Calculated properties

non-crystalline SiO2 with 4.1 surface OH groups per square nanometer, reaction O-H* + HfCl4 → O-HfCl3* + HCl, 1.45 nm² cell by HSE06-D3(BJ)//r2SCAN+rVV10 (remark: r2SCAN+rVV10 missed its lab check on barriers; one patch of a glass that a learned potential made; the slab has a lower form) -> Ea from the adsorbed state 0.63 eV, transition-state energy relative to the separated reactants -0.73 eV